Calculated properties

Within DFT (r2SCAN), Bi replacing Si in beta-Si₃N₄ in P6₃/m is found to have a Bi local moment for q = -2 (PAW sphere) of 0.44 μB.

Within DFT (r2SCAN), Bi replacing Al in sapphire (Al₂O₃) is found to have a Bi local moment for q = -1 (PAW sphere) of 0.57 μB.